Simulation summary

According to GGA-PBEsol, Mo at the Cu(111)/bcc Ta(110) coincidence interface (one solute atom per 0.78 nm², matched at 14:10 surface cells, rotated by 10.2°, Ta strained by 3.1% and -2.7%) (remark: not checked against measurements; an idealized interface, with no sites tried inside the Ta) has a min E_seg vs. substitutional solute in bulk Cu (E_seg < 0: segregation favored) of -1.13 eV.
According to r2SCAN+rVV10, the reaction O-H* + O-Sn(OMe)3* → (O)2Sn(OMe)2* + MeOH (later ligand exchange; following O-H* + Sn(OMe)4 → O-Sn(OMe)3* + MeOH; the grafted Sn is bonded to one O and one OH of the surface) on OH-covered a-SiO2 with 4.1 OH sites per nm² (1.45 nm² cell) (remark: this method missed its lab check on barriers; one patch of a glass that a learned potential made) has an activation energy E_a of 0.51 eV, a reverse activation energy relative to the adsorbed products of 0.61 eV and an overall kinetic barrier (largest E_later − E_earlier over all pairs of states, counting desorption) of 0.92 eV.
According to RPBE, the C_3≡C• centre near the SiO2/diamond(111) interface (0.7 Å into the diamond from interface 1, total charge 0, reaction: C• + HF → C-F + H) (remark: one path at one site in one model; not checked against measurements) has an E_IS − E(DB⁰) − E(HF, gas) of 0.22 eV, a saddle-point energy relative to the neutral dangling bond and HF at infinite separation of 3.48 eV, an energy of the final state with respect to the neutral dangling bond plus free HF of 2.71 eV and a ΔE(∞), reactants and products each at infinite separation of 2.45 eV.
According to r2SCAN ΔSCF, a Ga atom (with a share of the trapped electrons; neighbours O at 1.85, 1.89 and 1.95 Å; nearest metal In at 2.53 Å; 4.82 Å from the defect) at interstitial H (charge -1; as a hydroxyl; nearest metals Ga at 2.2 Å, Ga at 2.4 Å, In at 2.7 Å, In at 3.0 Å and Ga at 3.2 Å) in amorphous indium gallium oxide with an atomic In:Ga ratio of 1:5 (remark: not checked against measurements; a learned potential made the glass; metals trap two of the electrons, and in HSE06 such forms are almost never as stable as charge +1; includes a lasting rearrangement of the glass; without the cell's charged background, about 0.2 eV higher per unit of positive charge) has a Ga 2p core-level shift (CLS) from the mean Ga binding energy in the pristine film of -0.34 eV.